1. Ir (No. 225), Ge substituting for Ir at the (111) coherent twin boundary: r2SCAN (remark: this method missed its lab check) Δγ per 1% of sites (dilute random solution estimate) -5.8 mJ/m²
2. CH3C(O)OOH + Si(OH)3(AsH2) → CH3COOH + Si(OH)3(OAsH2) (in water), 1 M in pure H2O, no dissociation, no explicit solvent waters: ωB97M-V/C-PCM//B3LYP-D4 (remark: checked against only a few measurements) reaction free energy at 25 °C -391.2 kJ mol⁻¹
3. single gas-phase pair of neutral Be and Hg atoms, unrestricted formalism, lowest electronic state obtained: scalar-relativistic r2SCAN ⟨S²⟩ value at R = 0.45 Å 2.01, ⟨S²⟩ value at R = 0.5 Å 2.01, ⟨S²⟩ value at R = 0.6 Å 2.02, ⟨S²⟩ value at R = 0.7 Å 2.11, ⟨S²⟩ value at R = 0.8 Å 2.01, ⟨S²⟩ value at R = 0.9 Å 2.01
4. beta-Ga2O3 (No. 12), nickel atom occupying a gallium lattice site, octahedral Ga site, charge -1, 2 unpaired electrons, no free-carrier scattering, averaged over directions: r2SCAN + T-matrix and Boltzmann transport (remark: this method missed its lab check on dopants that give free carriers; the defect's scattering is probably a little low; leaves out scattering by the defect's spin or reorientation) defect density threshold for 10% suppression of κ_ph at T = 300 K 4e+20 per cm³
5. amorphous Al2O3 with 7.2 OH per nm², reaction OH* + phenol → OPh* + H2O, 1.11 nm² cell, gas at 10 Pa: transition-state theory on r2SCAN+rVV10 (remark: this method missed its lab check on sticking probabilities; includes a surface proton's move; one patch of a glass that a learned potential made; other bonds change too; the slab has a lower form) log10 of the site-normalized net reaction rate in s⁻¹ at 150 °C, with competing channels neglected 3.4, log10 of the site-normalized net reaction rate in s⁻¹ at 250 °C, with competing channels neglected 3.4, log10 of the site-normalized net reaction rate in s⁻¹ at 350 °C, with competing channels neglected 2.7, log10 of the site-normalized net reaction rate in s⁻¹ at 450 °C, with competing channels neglected 2.2
6. gas-phase reaction Al(EtCp)I2 → Al(cyclo[C(CH2)CHCHCHCH])I2 + CH3: a collision-limit estimate on PBE0-D3(BJ) with Lindemann falloff (remark: not checked against measurements) common logarithm of an upper bound to k in s⁻¹ at 300 °C, N2 bath gas at 100 Pa -10.5
7. Al (No. 225), Si substituting for Al at the (111) coherent twin boundary: r2SCAN (VASP) relaxation volume Ω_rel in the bulk-like region distant from the fault -2.5 Å³
8. amorphous InGaZnO4 (quenching rate = 3 K/ps) with one O atom replaced by F, charge +1, as a fluoride ion, with F bonded to Ga at 1.97 Å, Ga at 1.98 Å, In at 2.52 Å: r2SCAN (remark: a learned potential made the glass) highest harmonic frequency from a partial Hessian of the defect atoms only 368 1/cm, Bader charge q_Bader of that F -0.80 e
9. gaseous RuMe2, name: dimethylruthenium: ωB97M-V without VV10//ωB97X-D3(BJ) μ 1.63 D
10. H-covered silicon (001) surface with 2×1 periodicity, apart from the reaction site, containing one subsurface Sn atom just under the reaction site, reaction Si2H6(g) → SiH3* + SiH3* (dissociative adsorption) at the two atoms of one dimer (bare Si and bare Si), periodic surface cell, 2.36 nm²: RPBE//r2SCAN+rVV10 (remark: not checked against measurements) adsorption energy before reaction (negative if bound) 0.13 eV, product energy referenced to the separated reactants -1.80 eV
11. tetragonal (P42/nmc) Hf0.5Zr0.5O2 with Y on 6.25% of the cation sites, Ti on 3.12% of the cation sites and compensating vacancies on 1.56% of the O sites, stress-free, one quasi-random Zr15Hf14Y2TiO63 cell: r2SCAN+rVV10 (remark: this method missed its lab check) direction-averaged clamped-strain static permittivity 38.9, ε_min^S (static, smallest principal value) 21.2, middle eigenvalue of the static dielectric tensor at fixed strain 46.1, largest principal static dielectric constant at fixed strain 49.3
12. amorphous indium gallium zinc oxide with an atomic ratio of In:Ga:Zn = 5:1:3, O atom (bonded to 1 In and 2 Zn at 2.02 to 2.20 Å), non-defective cell, melt-quench realization 3: r2SCAN (remark: such values missed their lab check; a learned potential made the glass) NQCC C_Q for ¹⁷O -2.12 MHz, asymmetry parameter η of the electric field gradient tensor 0.34
13. amorphous In-Ga oxide (In:Ga = 3:1), Ga atom (neighbours O at 1.82, 1.82 and 1.84 Å; H at 1.61 Å; nearest metal Ga at 2.85 Å; 1.61 Å from the defect) at an O vacancy holding one H (charge +1; as H on metal; the missing O was bonded to 1 In and 2 Ga; nearest metals Ga at 1.8 Å, Ga at 2.2 Å, In at 2.3 Å, In at 3.2 Å and Ga at 3.2 Å): HSE06 ΔSCF on r2SCAN geometries (remark: not checked against measurements; a learned potential made the glass; without the cell's charged background, about 0.2 eV higher per unit of positive charge) Ga 2p core-level binding energy shift relative to the Ga average in the defect-free film 0.48 eV
14. gas-phase reaction Ni(allyl)2 → Ni(allyl) + allyl: r2SCAN-D4//PBE0-D3(BJ) (remark: not checked against measurements) reaction enthalpy for bond cleavage at 298 K 353.6 kJ mol⁻¹
15. (001)Si/SiO2 structure (model no. 2), Si atom (bonded to 3 O at 1.64 to 1.65 Å and 1 Si at 2.49 Å; 1.4 Å from the defect's centre; 4.1 Å into the amorphous SiO2 from the interface) at an O vacancy (charge 0; 5.2 Å into the amorphous SiO2 from the interface) in a stack: PBEsol ΔSCF on HSE06 geometries (remark: atoms' shifts narrowly missed their lab check; one small model of the interface; the frozen core made Si's shifts 12% too large in test molecules; includes this model's interface dipole) Si 2p binding energy shift with respect to the average in the interior of defect-free silicon 3.31 eV, ΔE_init(Si 2p) relative to the mean binding energy inside the defect-free Si 1.55 eV, screening contribution to the Si 2p binding-energy shift with respect to the average inside the silicon without the defect 1.76 eV
16. a-In-Ga-O (cation ratio In:Ga = 2:1), In atom (bonded to 5 O; 2.92 Å from the defect) at interstitial H (charge -1; as a hydroxyl; nearest metals Ga at 2.4 Å, In at 2.6 Å, In at 2.6 Å, Ga at 2.8 Å and In at 2.9 Å): r2SCAN (remark: such values missed their lab check, which had only other elements; a learned potential made the glass; metals trap two of the electrons, and in HSE06 such forms are almost never as stable as charge +1) C_Q(¹¹⁵In) 147 MHz, asymmetry parameter η of the electric field gradient tensor 0.38